Calculated properties

RuCp2 adsorbed on bare WC(0001), ending in W (molecular adsorption, coverage 1.14 nm⁻²) was studied in vdW-DF2 (remark: partly dissociated, with a bond stretched by over 18%), where its shortest bond length between an Ru atom of the adsorbate and an W atom of the surface equals 2.62 Å.